{"formula": "wurtzite GaN with 8.33% Lu on the cation sublattice", "case": "(0001) thin film under +1% biaxial strain, one quasirandom Ga44Lu4N48 supercell, monodomain state", "xc": "r²SCAN", "remark": "not checked against measurements", "elastic constant C11 [GPa]": 313, "elastic constant C12 [GPa]": 119, "elastic constant C13 [GPa]": 101, "elastic constant C33 [GPa]": 320, "elastic constant C44 [GPa]": 92}
{"formula": "Si–Si oxidation by ClO⁻(aq) in silicon modeled as the SiH2(SiH3)-SiH3 cluster", "case": "with 3 extra explicit solvent waters and 1 molar etchant, an alternative (concerted oxidation) to the lowest-lying pathway found", "xc": "r2SCAN-D4/SMD//B3LYP-D4", "remark": "this method missed its lab check", "Gibbs energy barrier at 25 °C (largest rise from the reactants or any minimum reached first) [kJ/mol]": 39.8}
{"formula": "the reaction ScCp2Cl* + AlH2* → ScCp2* + AlH2Cl* on Al/Sc-terminated Al3Sc(111)", "xc": "harmonic transition-state theory on rev-vdW-DF2", "remark": "this method missed its lab check on barriers", "log10 of the forward rate constant in s⁻¹ (200 °C, per site at unit coverages)": 6.4, "log10 of the forward rate constant in s⁻¹ (300 °C, per site at unit coverages)": 7.5, "log10 of the forward rate constant in s⁻¹ (400 °C, per site at unit coverages)": 8.3, "log10 of the backward rate constant in s⁻¹ (300 °C, per site at unit coverages)": 10.4}
{"formula": "decomposition of adsorbed NH2NH to adsorbed NH2 and adsorbed NH on the W(110) surface", "xc": "optB88-vdW//rev-vdW-DF2", "remark": "not checked against measurements", "reaction energy (each species adsorbed separately) [eV]": -2.43}
{"formula": "the reaction IrF5* → IrF4* + F* on Ir(211)", "xc": "harmonic transition-state theory on r2SCAN+rVV10//rev-vdW-DF2", "remark": "the same calculation in rev-vdW-DF2 missed its lab check on barriers", "log10 of the forward rate constant in s⁻¹ (200 °C)": 10.6, "log10 of the forward rate constant in s⁻¹ (300 °C)": 11.0, "log10 of the forward rate constant in s⁻¹ (400 °C)": 11.3, "log10 of the backward rate constant in s⁻¹ (300 °C, per site at unit coverages)": 5.3}
{"formula": "Cu", "sg": "Fm-3m", "case": "cleavage through a sheet of Mg on Cu sites in the (111) plane, 4.52 Mg per nm² or 1 per 4 primitive cells of the plane, neutral cell, cut between atomic planes 2.06 Å apart", "xc": "r²SCAN", "traction (at a rigid opening of 0.25 Å) [GPa]": 16.8, "traction (at a rigid opening of 0.45 Å) [GPa]": 20.3, "traction (at a rigid opening of 0.5 Å) [GPa]": 20.4, "traction (at a rigid opening of 0.65 Å) [GPa]": 19.7, "traction (at a rigid opening of 0.9 Å) [GPa]": 16.7, "traction (at a rigid opening of 1.4 Å) [GPa]": 10.0}
{"formula": "the aqueous equilibrium [Ba(OH)(H2O)7]⁺ ⇌ [Ba(OH)2(H2O)5] + H2O + H⁺", "xc": "PBE0-D3(BJ)/SMD//B3LYP-D4 with no outer waters and a literature proton hydration energy", "remark": "the same calculation in ωB97M-V/SMD missed its lab check; the method's mean absolute error on like measurements is 4.1 log units", "pKa at 25 °C": 17.3}
{"formula": "protolytic elimination of HBr from TiBr4 + N2H4 to form Ti(NH2NH)Br3 in the gas phase", "xc": "ωB97M-V on a saddle from the learned potential OrbMol-v2", "remark": "not checked against measurements; DFT didn't confirm this saddle", "transition-state electronic energy relative to the separated reactants (singlet path, step 1 of 2) [kJ/mol]": -4.3}
{"formula": "β-SiC", "case": "cadmium dopant on a silicon site (Cd_Si), charge state -2, free-carrier scattering neglected", "xc": "HSE06 (partly with r2SCAN force constants) + T-matrix and Boltzmann transport", "remark": "the same calculation in r2SCAN missed its lab check on dopants that give free carriers; the defect's scattering is probably a little low; may not be converged in the phonon mesh; from a small supercell, whose images affect the defect strongly", "threshold defect concentration (lowering the lattice thermal conductivity at 300 K by 10%) [cm⁻³]": 1.7e+18, "threshold defect concentration (lowering the lattice thermal conductivity at 300 K by 50%) [cm⁻³]": 5e+19}
{"formula": "the gas-phase ion-pair formation e⁻ + LaBr3 → LaBr2⁺ + Br⁻ + e⁻", "xc": "r2SCAN-D4//ωB97X-D3(BJ)", "remark": "not checked against measurements", "thermochemical threshold energy at 0 K [eV]": 7.28}
{"formula": "the gas-phase dissociation SiCl3(NH3)⁻ (in loosely held pieces) → SiCl3⁻ + NH3", "xc": "ωB97M-V//ωB97X-D3(BJ)", "remark": "not checked against measurements", "dissociation energy at 0 K [eV]": 0.26}
{"formula": "surface reaction CH2OH_ads → CH2_ads + OH_ads on Al3Ta(110), Al termination", "xc": "harmonic transition-state theory on rev-vdW-DF2", "remark": "this method missed its lab check on barriers", "log10 of the forward rate constant in s⁻¹ (200 °C)": 6.8, "log10 of the forward rate constant in s⁻¹ (300 °C)": 8.0, "log10 of the forward rate constant in s⁻¹ (400 °C)": 8.9, "log10 of the backward rate constant in s⁻¹ (300 °C, per site at unit coverages)": -4.5}
{"formula": "gas-phase ion-pair formation e⁻ + PhNMe2 → C8H10N⁺ (SMILES [CH2]N(C)c1ccccc1) + H⁻ + e⁻", "case": "parent molecule: N,N-dimethylaniline", "xc": "B2GP-PLYP-D3(BJ)//ωB97X-D3(BJ)", "remark": "not checked against measurements", "thermochemical threshold energy at 0 K [eV]": 8.78}
{"formula": "RuCp2 adsorbed on amorphous SiO2 with 4.1 OH per nm²", "case": "adsorbed without dissociation, 0.69/nm²", "xc": "r2SCAN+rVV10", "remark": "one small patch, and a learned potential made the glass; the surface is metastable, as it has a lower form", "shortest nonbonded distance from adsorbate Ru to surface H [Å]": 2.58, "largest change in Ru-C bond length on adsorption [Å]": 0.018}
{"formula": "gas-phase reaction Mo2O2F8 → 2 MoOF4", "xc": "r2SCAN-D4//PBE0-D3(BJ)", "remark": "not checked against measurements", "dissociation enthalpy at 298 K [kJ/mol]": 53.6}
{"formula": "Σ7 (312) twin boundary in B20 CoSi", "xc": "r²SCAN", "remark": "r2SCAN probably overstates its magnetism", "radius of the largest interstitial hole, to the nearest nucleus [Å]": 1.95}
{"formula": "dissociation of MoO(OH)2 into Mo(OH)2 and O in the gas phase", "xc": "CCSD(T)//ωB97X-D3(BJ)", "remark": "not checked against measurements; some of this molecule's thresholds have a large triples correction; a ground state's spin is unsure", "bond dissociation energy at 0 K [eV]": 6.81}
{"formula": "Pt", "sg": "Fm-3m", "experiment": "cohesive energy = 565.3 kJ/mol (atomisation enthalpy)", "xc": "RPBE", "cohesive energy [eV/atom]": 4.83}
{"formula": "gas-phase dissociative electron attachment e⁻ + PhEt → C8H9 (SMILES C[CH]c1ccccc1) + H⁻", "case": "parent molecule: ethylbenzene", "xc": "PBE0-D3(BJ)//ωB97X-D3(BJ)", "remark": "not checked against measurements", "thermochemical threshold energy at 0 K [eV]": 2.93}
{"formula": "regular Al-O bond near the a-Al2O3/a-SiO2 interface", "case": "0.6 Å into the amorphous Al2O3 from interface 1, total charge 0, reaction: Al-O + H2O → Al-OH + H-O", "xc": "r2SCAN+rVV10", "remark": "one path at one site in one model; the bonds that change differ from those named; an end point may not be fully relaxed; more than one step, with one saddle converged; not checked against measurements", "energy of the transition state relative to the neutral site alone and H2O in the gas [eV]": -0.25}
{"formula": "oxygen interstitial defect in a-In-Ga-O, In/Ga = 2/1", "case": "where at net charge 0 the defect is a peroxide dumbbell, its two O ends bound to In at 2.10/2.12 Å and 2.27/2.33 Å respectively", "xc": "DD-PBE0", "remark": "a learned potential made the glass; not checked against measurements, and a related check on crystals missed; a single hole may be bound too weakly; one site in one model", "transition level below conduction band (0/-1) [eV]": 0.62, "transition level below conduction band (-1/-2) [eV]": 1.57, "transition level above valence band (0/-1) [eV]": 2.67, "transition level above valence band (-1/-2) [eV]": 1.72}
{"formula": "amorphous Y2Si2O7", "case": "reaction Y-O + H2O → Y-OH + H-O of one molecule with one Y-O bond, at one 2.31 Å bond picked as typical, with the attacked Y bonded to 7 O, and the leaving O to 1 Si and 2 Y at angles of 87° and 127° to the bond", "xc": "transition-state theory on r2SCAN+rVV10", "remark": "not checked against measurements; a learned potential made the glass; other bonds change too; the highest of 2 saddles; the H passes by way of another atom; includes the molecule's move from another atom, where it may react more easily; rough, as the saddle's unstable mode wasn't resolved; the attacked bond doesn't fully break; no tunnelling or back reaction", "log10 of the prefactor in s⁻¹ (including the zero-point term, 25 °C)": 13.0, "log10 of the prefactor in s⁻¹ (including the zero-point term, 400 °C)": 13.0, "log10 of the prefactor in s⁻¹ (including the zero-point term, 900 °C)": 13.1}
{"formula": "single gas-phase pair of neutral Fe and Pd atoms", "case": "b = 0 trajectory on the lowest electronic state found, as a function of relative translational energy", "xc": "scalar-relativistic r2SCAN", "remark": "not checked against measurements", "distance of closest approach (at 1 eV) [Å]": 1.711, "distance of closest approach (at 3 eV) [Å]": 1.637, "distance of closest approach (at 10 eV) [Å]": 1.481, "distance of closest approach (at 30 eV) [Å]": 1.280, "distance of closest approach (at 100 eV) [Å]": 1.029, "distance of closest approach (at 300 eV) [Å]": 0.810}
{"formula": "Ru", "sg": "P63/mmc", "case": "interstitial Cl, most stable site, Cl next to 6 Ru", "xc": "r²SCAN", "vibrational energy ħω of Cl in the fixed host (lowest of three modes) [meV]": 46, "vibrational energy ħω of Cl in the fixed host (middle of three modes) [meV]": 56, "vibrational energy ħω of Cl in the fixed host (highest of three modes) [meV]": 56}